When F on N's site next to a vacancy of Ga in wurtzite GaN (P63mc) (charge +1, spin 1, about Cs symmetry, nucleus: Ga with 4 N at 1.88 to 1.99 Å, 3.29 Å from the atom with the most spin, mean of 2 alike) is calculated with DFT-HSE06 (remark: the ground state is unsure; the isotropic part lacks core polarization), the isotropic hyperfine parameter a(⁶⁹Ga) is -10.0 MHz and the b(⁶⁹Ga) (axial hf term, A∥ = a + 2b) is 0.26 MHz.